First-principles data

PbHg6Te7 (R3m, #160) by PBEsol => energy of formation -0.11 eV per atom
Ba2MgSe2F2 (P-4m2, #115) by r²SCAN => bulk modulus 49 GPa
Ga2SiO5 (Pnma), at 6 GPa by r²SCAN => longest distance from Si to its first shell of neighbours 1.634 Å, change in volume -3.569 %
Ba2RhPdSn4 (Amm2), at 3 GPa by PBEsol+DMFT => largest lasting moment of a d shell in the paramagnet 0.035 μB, largest instantaneous moment of a d shell 1.087 μB, mass enhancement of the quasiparticles 1.020
La6LuSe8 (Fm-3m, #225) by HSE06 (remark: without LO-TO splitting) => top optical phonon 187 cm⁻¹
SrLaZn2Si2 (C2/m, #12) by PBEsol => energy of formation -0.55 eV per atom
K2ZnSe2 (Ibam, #72), at the lattice parameters of K2MnSe2 by r²SCAN => shear modulus (Hill average) 10.87 GPa, Young's modulus (Hill average) 27.48 GPa, Poisson's ratio (Hill average) 0.264, longitudinal speed of sound in a polycrystal 3.217 km/s, transverse speed of sound in a polycrystal 1.823 km/s
Co2RuPd (P21/m, #11) by HSE06 => net moment 1.45 μB per atom
D019 WIr3, (11-20) plane strained biaxially by +1.6% by HSE06 => density of states within about 0.2 eV of the Fermi level 0.460 states/eV per atom
Ca2Ni4AgSb3 (P-4m2, #115) by HISS => volume 18.9 Å³ per atom
AsOF (Cc), +1% biaxial strain in the (100) plane by DD-r2SCANH => calculated smallest direct gap 7.559 eV
C8H2F4O4 (C2/m, #12) by rVV10 => volume 11.7 Å³ per atom
BaIn2O4 (R-3m, #166), at the lattice parameters of BaBi2O4 by rev-vdW-DF2 => elastic constant C33 122.5 GPa, elastic constant C44 25.49 GPa, Poisson's ratio (Hill average) 0.205
CsMoSeO6 (P312, #149) by SCAN => density of states within about 0.2 eV of the Fermi level 0.184 states/eV per atom
Ti3Sn2N5 (C2/m), -1% biaxial strain in the (010) plane by PBEsol => density of states within about 0.2 eV of the Fermi level 0.427 states/eV per atom, energy relative to the unstrained cell 2.151 meV/atom, mean in-plane stress, positive in tension -2.950 GPa
Ti4InSiC2 (P-6m2, #187) by HSE06 => energy of formation -0.87 eV per atom
Nb7Sn (I4/mmm, #139) by r²SCAN => volume 18.5 Å³ per atom
ScPt5 (P6/mmm, #191) by vdW-DF-cx => energy of formation -0.43 eV per atom
Cs4IrS4 (C2/m, #12) by HSE06 (remark: not the ground state) => largest spin moment on one atom 1.468 μB
Al4Ru5 (I4/mmm, #139) by PET-OMat-S (machine-learned potential) => lowest optical phonon at the zone centre (negative if imaginary) 46.64 cm⁻¹
C6H5BrN2 (P-1, #2), at p = 4 GPa by optPBE-vdW (remark: doubtful) => hole mass (harmonic mean over directions) 5.092 m_e
Ga3Al4N3As4 (Imm2) by OFR2 => density of states within about 0.4 eV of the Fermi level 0.119 states/eV per atom
SnHgSe2 (P4/mmm) by PET-OMAD-S (machine-learned potential) => bulk modulus 63 GPa
CaRhO6Br (P312), +1.2% biaxial strain in the (0001) plane by LAK => calculated smallest direct gap 1.695 eV